O_i in amorphous InGaZnO4 with a low mass density of 5.53 g/cm³, Fermi level at the conduction band minimum, against ½O2 by r2SCAN (remark: a learned potential made the glass; not checked against measurements, and a related check on crystals missed) => formation energy spread (1σ) over sites at charge 0 0.25 eV, formation energy spread (1σ) over sites at charge -2 0.37 eV